DFT results

1. gas-phase ligand exchange Cu(Me-amd) + AlCl3 → CuCl + Al(Me-amd)Cl2, Me-amd: N,N'-dimethylacetamidinate: ωB97M-V//ωB97X-D3(BJ) Eckart tunneling factor at the highest transition state (100 °C) 1, Eckart tunneling factor at the highest transition state (200 °C) 1, Eckart tunneling factor at the highest transition state (300 °C) 1, Eckart tunneling factor at the highest transition state (400 °C) 1
2. reaction of SiH$_{2}$I$_{2}$ with N$_{2}$H$_{4}$ to form SiH$_{2}$INHNH$_{2}$ and HI in the gas phase: ωB97M-V//ωB97X-D3(BJ) Eckart tunneling factor at the highest transition state (100 °C) 1, Eckart tunneling factor at the highest transition state (200 °C) 1, Eckart tunneling factor at the highest transition state (300 °C) 1, Eckart tunneling factor at the highest transition state (400 °C) 1